Task: estimate the r2SCAN result for K3 Li1 O8 Se2 [#164].
Answer: per-atom electron population of the occupied K(3p) states 6.0, potassium 3p band centre (filled states only, valence band top at zero) -10.75 eV, per-atom electron population of the occupied Se(4p) states 1.4, selenium 4p band centre (filled states only, valence band top at zero) -4.90 eV, per-atom electron population of the occupied O(2p) states 5.0 and oxygen 2p band centre (filled states only, valence band top at zero) -1.77 eV

Q: What does r2SCAN+rVV10 shifted to the HSE06 gap give for C32H28N2S4 [P-1]?
A: The refractive index n (λ → ∞) is 1.85, the high-frequency dielectric constant is 3.43, the refractive index at a wavelength of 589 nm is 1.91, the zero-frequency electronic birefringence Δn(0) is 0.281, the birefringence at 589 nm is 0.320 and the Abbe number V_d is 19.

Task: estimate the r2SCAN result for O12 P4 Sn1 [#15].
Answer: hole effective mass along c 4.4 m0, effective mass of holes in the b direction 30 m0 and hole effective mass along a* 47 m0

Q: What does r2SCAN give for Ba2Sr6IrPd [Fm-3m]?
A: The volume per atom is 45 Å³ per atom.

Q: What does r2SCAN+rVV10 give for Ag1 Pu2 Rb3 Se6 [#12]?
A: The Bader volume averaged over Rb sites is 28.1 Å^3, the Bader volume averaged over Ag sites is 21.5 Å^3, the Bader volume averaged over Pu sites is 20.2 Å^3 and the Bader volume averaged over Se sites is 35.8 Å^3.

Q: What does r2SCAN give for HfZr4Cu [P4/mmm]?
A: The CIELAB lightness L* is 80, the CIE a* is 2, the b* (CIELAB color) is 3 and the C* (CIELAB color) is 3.

Q: What does r2SCAN give for As4 Cu3 La2 Rh1 [#115]?
A: The ρ × λ (worst axis) is 26.5 ×10⁻¹⁶ Ω m².

Task: estimate the r2SCAN result for Ru2 Ta3 W1 [#123].
Answer: C_abs/V of a small sphere in water (400–700 nm) 8.8 μm²/μm³ and C_abs/V of a small sphere in water (700–1350 nm) 3.5 μm²/μm³

Task: estimate the r2SCAN+rVV10 result for C18H22CoN4O16 [#2].
Answer: splitting between the top valence band and the next same-spin band 0.12 eV and splitting between the highest spin-up and highest spin-down valence states 0.73 eV

Task: estimate the r2SCAN result for As2 Hf1 S2 Zr1 [#44].
Answer: g(E_F) 0.18 per eV per atom

Task: estimate the HSE06 result for In3 O8 Pb1 Rb3 [#166].
Answer: theoretical bandgap 3.0 eV

Task: estimate the r2SCAN result for Ni1 Sr4 [#221].
Answer: unscreened plasma energy of the conduction electrons 3.01 eV, lowest plasmon excitation energy 5.35 eV, negative of the ratio of the real to the imaginary part of the permittivity at 633 nm 0.86, solar absorptivity of the opaque material 37 %, daylight transmission at 10 nm thickness 48 % and mean ε2 over 800–2500 nm (interband only, no Drude term) 27